formula	symmetry	system	functional	remark	residual resistivity per atomic percent in the dilute limit [μΩ cm per at.%]
CoSi2	#225	point defect Fe_i	RPBE + defect scattering theory	not checked against measurements	8.62